First-principles data

Ti4InSnC2 (space group P-6m2)
functional: HSEsol
remark: without LO-TO splitting
ω$_{max}$(Γ): 656 cm⁻¹

intermetallic V$_{5}$Cr$_{3}$ (space group #123)
functional: DFT-PBEsol
atomic volume: 12.2 A^3/atom

zirconium copper antimonide (ZrCu$_{2}$Sb) (space group #194)
functional: DFT-PBEsol
remark: without LO-TO splitting
ω$_{max}$(Γ): 197 cm⁻¹

AgLa$_{2}$LiO$_{2}$Se$_{2}$ (space group #115)
functional: MACE-MPA-0 (machine-learned potential)
enthalpy of formation: -2.31 eV atom⁻¹